Computed values

formula & symmetry & system & theory & result \\
\hline
orthorhombic AuNi$_{2}$Sn & Cmcm & (001) facet, 6.5 Å thick film & GGA-PBE & calculated energy gap 0.00 eV \\
trigonal Be$_{2}$MgP$_{2}$ & P$\bar{3}$m1 & - & GGA-PBEsol & cell volume per atom 14.1 A^3/atom \\